formula & symmetry & theory & remark & net magnetic moment [μB/atom] \\
\hline
beta-Si$_3$N$_4$ & P6$_3$/m & r²SCAN & - & 0.0 \\
Hf$_2$Ni$_3$Rh$_3$ & Pmmm & r²SCAN & - & 0.2 \\
Cu$_2$SnTe$_3$ & Cc & r2SCAN+rVV10 & - & 0.0 \\
Cu72SnSi23 & P-6m2 & r²SCAN & - & 0.0 \\
ZnSiAsP & I2$_1$2$_1$2$_1$ & r²SCAN & - & 0.0 \\
K$_2$Cu$_5$Te$_5$ & Cmcm & r²SCAN & - & 0.0 \\
Y$_3$SiS$_2$ & Immm & r2SCAN+rVV10 & - & 0.0 \\
Cs$_2$Mo$_3$As$_3$ & P$\bar{6}$m2 & r²SCAN & - & 0.0 \\
FeCo$_5$Ga$_2$ & P4/mmm & r²SCAN & - & 1.4 \\
La20Ag3CuS32 & I-4 & r2SCANh & - & 0.0 \\
ordered Ba$_{0.0625}$Sr$_{0.9375}$Sc$_2$O$_4$ & Fmm2 & r²SCAN & - & 0.0 \\
Sr$_3$GeO$_5$ & I4cm & r2SCANh & - & 0.0 \\
Mg$_{15}$BeGe$_8$Si$_8$N$_{32}$ & P1 & r2SCANh & - & 0.0 \\
MgGa$_2$SnAs$_4$ & I$\bar{4}$2m & r²SCAN & - & 0.0 \\
GdScO3 & Pnma & HSE06 & the magnetic order is undecided & 0.0 \\
ThCu$_4$Au & F$\bar{4}$3m & PBEsol & - & 0.0 \\
PtNb$_8$Se$_{20}$ & C2/m & r2SCAN+rVV10 & - & 0.0 \\
Li2Ca6Tl & Fmmm & r²SCAN & - & 0.0 \\
Hf$_4$RhCu & Cmmm & r2SCAN+rVV10 & - & 0.0 \\
HfBe$_5$ & P6/mmm & r²SCAN & - & 0.0 \\
Mn2VO5 & Pnma & HSE06 & the magnetic order is undecided & 0.1 \\
La$_2$Pd$_2$Al & C2/c & r²SCAN & - & 0.0 \\
HfNiGa & P$\bar{6}$2m & r²SCAN & - & 0.0 \\
Pb$_2$Bi$_2$Po$_5$ & P$\bar{3}$m1 & r2SCAN+rVV10 & - & 0.0 \\
Cd$_2$GeSe$_4$ & I$\bar{4}$ & HSE06 & - & 0.0 \\
Nd$_3$SbTe$_2$ & Immm & r²SCAN & 4f moments left out & 0.0 \\
Zn$_8$Ge$_8$MoTe$_7$O$_{48}$ & P312 & r2SCANh & - & 0.0 \\
ordered Sc$_{0.125}$Al$_{0.875}$N & Cm & HSE06 & - & 0.0 \\
Ba$_6$SnNb$_4$O$_{18}$ & R$\bar{3}$m & r²SCAN & - & 0.0 \\
AgGe$_2$Si$_{21}$O$_{48}$ & P1 & r²SCAN & the magnetic order is undecided & 0.0 \\
Al$_4$GeTe$_4$ & I$\bar{4}$ & r2SCAN+rVV10 & - & 0.0 \\
Ba$_8$AgTa$_7$O$_{16}$N$_8$ & P4mm & r²SCAN & the magnetic order is undecided & 0.0 \\